DFT results

Calculations on AuLaSb2 (space group P4/nmm) with AM05 yield an elastic tensor component C11 of 122 GPa, an elastic tensor component C12 of 52.2 GPa, an elastic tensor component C13 of 55.5 GPa, an elastic tensor component C33 of 90.2 GPa and an elastic tensor component C66 of 47.5 GPa.

Calculations on Rb (space group Im-3m) with revPBE (remark: from a calculation that gave no moduli) yield an elastic tensor component C11 of 2.7 GPa, an elastic tensor component C12 of 2.3 GPa, an elastic tensor component C13 of 2.3 GPa, an elastic tensor component C33 of 2.7 GPa, an elastic tensor component C44 of 1.8 GPa and an elastic tensor component C66 of 1.8 GPa. Experiment gives it a C11 of 3 GPa (bcc, 298 K), a C12 of 2.5 GPa (bcc, 298 K) and a C44 of 1.71 GPa (cubic, single crystal, 170 K).